formula & symmetry & system & theory & remark & work function [eV] \\
\hline
rhombohedral Ni$_{2}$IrSc$_{4}$ & R$\bar{3}$m & (0001)-oriented surface, 14.4 Å film & LDA & - & 2.80 \\
rhombohedral CuO$_{2}$Br & R$\bar{3}$m & (11$\bar{2}$0)-oriented surface, 4.7 Å film & LDA & doubtful & 6.03 \\
tetragonal CeKSe$_{4}$ & P4/nbm & (100)-oriented surface, 9.4 Å film & PBEsol & - & 3.82 \\
orthorhombic In$_{3}$Rh$_{2}$Ir & Cmmm & (010)-oriented surface, 13.1 Å film & HSE06 & - & 4.66 \\
BiMg$_{5}$ & - & (10-10) film, about 8 Å thick ({11-20} on the underlying hexagonal axes), with Cd for the outermost Mg & HSE06 & - & 3.72 \\
trigonal Sn$_{2}$Ag$_{5}$Pd & P3m1 & (11$\bar{2}$0)-oriented surface, 7.7 Å film & LDA & - & 4.37 \\
trigonal Ru$_{3}$Zr$_{2}$Hf & P$\bar{3}$m1 & (10$\bar{1}$0)-oriented surface, 3.9 Å film & HISS & - & 3.61 \\
MgB$_{2}$ & - & (10-11) film, about 11 Å thick, with Au for the outermost Mg & r2SCAN & - & 4.57 \\
tetragonal RuMnLaP$_{2}$ & I$\bar{4}$m2 & (100)-oriented surface, 6.0 Å film & PBEsol & doubtful & 3.82 \\
tetragonal AlAg$_{7}$ & I4/mmm & (100)-oriented surface, 6.1 Å film & LDA & - & 4.49 \\
tetragonal Al$_{3}$Zr$_{2}$ & P4/m & (110)-oriented surface, 9.4 Å film & r2SCAN & - & 3.61 \\
tetragonal Sn$_{2}$Ag$_{2}$Ba & I4/mmm & (100)-oriented surface, 4.8 Å film & r2SCAN & - & 3.60 \\
rhombohedral NiPdPtFe & R3m & (11$\bar{2}$0)-oriented surface, 4.0 Å film & r2SCAN & - & 4.54 \\
LaYBiTe & R3m & (11-20) surface, 4.5 Å film & HSE06 & - & 3.03 \\
tetragonal AlCuNi$_{2}$ & I4/mmm & (100)-oriented surface, 7.4 Å film & LDA & - & 4.96 \\
ScNiAl2 & - & (001) film, about 13 Å thick, with Ga for the outermost Al & HSE06 & - & 4.19 \\